Na3TaO8 (I-42m) by MACE-MPA-0 (machine-learned potential) (remark: doubtful: it relaxed to a cell whose proportions differ from the given one's by over 8%) => formation energy from the elements -1.54 eV per atom
WCrSiN (Pmm2) by SevenNet-0 (machine-learned potential) (remark: doubtful: it relaxed to a cell whose proportions differ from the given one's by over 8%) => formation energy from the elements -0.21 eV per atom
CaCuOS (Cmcm) by GGA-PBEsol => calculated VBM–CBM gap 0.00 eV
hafnium oxide (Pca21), under biaxial strain of +3% in the (001) plane, other dimensions fixed by DFT-LDA => conduction-band effective mass 1.81 m0